* L12 CrPd3, shear strain of +6.75% between the [110] and [001] directions: SevenNet-0 (machine-learned potential) (remark: not the ground state; without LO-TO splitting) highest optical phonon frequency at Γ 201 cm-1
* Cu3Au-type VPt3, uniaxial strain ε = +1.5% along [001]: GAM (remark: without LO-TO splitting) highest optical phonon frequency at Γ 207 cm-1